First-principles data

[DFT (PBEsol)] GeNb3Si2Ti3, thin film exposing the (10-10) face, about 12 Å thick (on the ordered crystal's own axes), with Pb for the outermost Si: near-Fermi-level density of states (DOS, window half-width ≈ 0.2 eV) = 0.811 states/eV per atom